DFT-r2SCAN predicts that rock-salt hafnium mononitride (space group Fm-3m, no. 225) has a B_0 of 284 GPa. Experiment gives it a bulk modulus of 306 GPa (rock salt, from single-crystal elastic constants). DFT-r2SCAN gives NaMgVO4 (space group R-3) a B_0 of 72 GPa. DFT-PBE gives TmNi3RuB4 (space group Pmn2_1, no. 31) a B_0 of 219 GPa. r2SCAN+rVV10 gives La(CN2)I (space group P2_1/m, no. 11) a B_0 of 25 GPa. DFT-r2SCAN gives NbW8Cr (space group P4/mmm, no. 123) a B_0 of 297 GPa. DFT-r2SCAN gives CoCuAl6 (space group Pmc2_1, no. 26) a B_0 of 117 GPa. r2SCAN+rVV10 gives chalcopyrite In0.5Ga0.5As a B_0 of 67 GPa. r2SCAN+rVV10 gives TlLaHf2S6 (space group Pmc21) a B_0 of 80 GPa. r2SCAN+rVV10 predicts that NaPt2AlO6 (space group C2/m, no. 12) has a B_0 of 69 GPa. DFT-PBE gives NaOH (caustic soda) (space group I4/m, no. 87) a B_0 of 18 GPa. DFT-r2SCAN predicts that CoAuGa3 (space group P4/nmm, no. 129) has a B_0 of 115 GPa. DFT-PBE gives YTiSeS (space group P63mc) a B_0 of 97 GPa. DFT-r2SCAN gives V2SnSb3 (space group Cmcm) a B_0 of 71 GPa. DFT-r2SCAN predicts that Na2PtHgBi2 (space group Pmc2_1, no. 26) (NSP calculation) has a B_0 of 40 GPa. DFT-r2SCAN gives MnRhIr2Si2 (space group P21/m) a B_0 of 204 GPa. DFT-r2SCAN gives EuYbPCl (space group R-3m, no. 166) a B_0 of 38 GPa. DFT-PBE gives CuO (copper(II) oxide) (space group I4/mmm, no. 139) a B_0 of 78 GPa. DFT-r2SCAN gives Ni2SiP3 (space group P2_1, no. 4) a B_0 of 146 GPa. r2SCAN+rVV10 gives PtAl2I2 (space group P-3m1, no. 164) a B_0 of 32 GPa. DFT-r2SCAN gives V5Be2B4 (space group Immm, no. 71) (NSP calculation) a B_0 of 228 GPa. r2SCAN+rVV10 predicts that ordered Rb0.5K1.5PdC2 (space group P3m1, no. 156) has a B_0 of 39 GPa. DFT-r2SCAN gives DyRh3C (space group Pm-3m, no. 221) a B_0 of 217 GPa. DFT-r2SCAN predicts that TaW7H (space group Pmm2) has a B_0 of 303 GPa. DFT-r2SCAN predicts that Y2TcOs3 (space group P6_3/mmc, no. 194) has a B_0 of 212 GPa. DFT-r2SCAN predicts that RePSe (space group P2_1/c, no. 14) has a B_0 of 164 GPa. DFT-r2SCAN predicts that ThCuGa (space group P63/mmc) has a B_0 of 100 GPa. DFT-r2SCAN predicts that RhPdCd2H (space group P4/mmm) has a B_0 of 131 GPa. DFT-r2SCAN predicts that TiIr2Sn2 (space group P-3m1, no. 164) has a B_0 of 172 GPa. r2SCAN+rVV10 predicts that SnOsS (space group P21/c) has a B_0 of 138 GPa. DFT-r2SCAN predicts that LaNiSn (space group Pnma) has a B_0 of 70 GPa. DFT-r2SCAN predicts that V2C (vanadium hemicarbide) (space group Pbcn, no. 60) has a B_0 of 260 GPa. DFT-r2SCAN predicts that tetragonal palladium difluoride has a B_0 of 99 GPa.